PET-MAD-S 1.6 (machine-learned potential) predicts that PbZnSe2 (P3m1, #156) (remark: doubtful: it relaxed to a cell whose proportions differ from the given one's by over 8%) has a volume of 27.2 Å³/atom.
PBE+D3(BJ) gives Hg2PBr (R3m, #160) a volume of 29.8 Å³/atom.
DFT (PBE) gives In2AlAsSb2 (P3m1) (+0.8% biaxial strain in the (0001) plane) a volume of 32.3 Å³/atom.
PET-OMat-S (machine-learned potential) gives Y2Pt2BiSb (R3m) a volume of 24.8 Å³/atom.